Simulation summary

* acetylacetone (enol) adsorbed on hydroxylated monoclinic ZrO2(001), with 7.5 bridging OH per nm², not dissociated, surface concentration 0.93E14 cm-2: r2SCAN+rVV10 (remark: at best metastable, as a reacted form is lower in r2SCAN+rVV10) E_def,surf 0.38 eV, adsorbate strain energy (distortion/interaction analysis) 0.71 eV, interaction energy (E_int) of the distorted fragments, adsorbate and surface -2.22 eV, dispersion component of the adsorption energy from the nonlocal correlation functional -0.38 eV
* monoclinic hafnium(IV) oxide, In-Sn pair (In_Hf–Sn_Hf), charge 0, spin 1/2, about C1 symmetry, nucleus: Sn with 7 O at 2.03 to 2.44 Å, part of the defect, 5.22 Å from the atom with the most spin: hybrid DFT (HSE06) (remark: a lower, rearranged state exists) net unpaired spin inside the atomic Voronoi polyhedron 0.000 electrons
* gaseous Si(SiH3)F, name: fluoro(silyl)silicon: binary-encounter-Bethe (BEB) theory on Hartree-Fock orbitals with an ωB97M-V threshold (remark: this method missed its lab check) maximum total electron ionization cross section σ_max 8.61 Å²
* HBr-adsorbed rutile GeO₂(110) (surface density 2.8 HBr nm⁻², no preadsorbed species), A = 1.07 nm² per surface cell: r2SCAN+rVV10 (remark: sensitive to the slab's thickness) mean Bader charge before modification of surface O bonded to 1 H of the added atoms -1.23 e, mean net atomic charge (Bader) after modification, surface O with 1 added H neighbors -1.25 e, average initial length of the O–Ge back bonds left unbroken by the modification, for surface O atoms that bond to 1 added H 1.787 angstrom, average length of the unbroken O–Ge back bonds after surface modification, for surface O atoms with 1 added H attached 1.913 angstrom